Crystal  Symmetry  Method  Result
cubic perovskite PrAlO3  -  r2SCAN meta-GGA  bulk modulus B_0 218 GPa
cubic CsPbBr3  -  r2SCAN+rVV10  formation energy -1.46 eV/atom
ScTeCl  Cccm  r2SCAN+rVV10  atomic volume 29.9 Å³/atom
Y2PdH2  I4/mmm  r2SCAN meta-GGA  net magnetization 0.00 μB/atom